First-principles data

| compound | case | method | result |
|---|---|---|---|
| gaseous BH3(NMe3)⁺ | doublet, cation of: trihydrido(trimethylamine)boron | ωB97X-D3(BJ) | highest Hirshfeld spin population on one lone H on the central B 0.23; Hirshfeld spin population on the trimethylamine ligand 0.09 |
| gaseous BH2Et⁺ | doublet, cation of: ethylborane | ωB97X-D3(BJ) | highest Hirshfeld spin population on one lone H on the central B 0.06; Hirshfeld spin population on the ethyl ligand 0.70 |